We ran r2SCAN+U+rVV10 on WCs₂I₆ [#225] and found that its electron effective mass is 3.20 m_e.

When Fe₄ZrB [#191] is calculated with r²SCAN, the shear modulus μ is 87.0 GPa, the elastic modulus is 223 GPa, the negative ratio of transverse to axial strain is 0.28, the ρ_calc is 7.33 g cm⁻³, the inverse volume compressibility is 172 GPa and the elastic anisotropy (universal index) is 0.02.

We ran r²SCAN on InV₄GeC₂ [#187] and found that its NN V–C separation is 2.02 Å, its NN V–Ge separation is 2.60 Å and its NN V–In separation is 2.90 Å.

We ran r²SCAN on Pa₂CePbO₈ [#119] and found that its computed smallest direct gap including spin–orbit coupling (SOC) is 0.40 eV.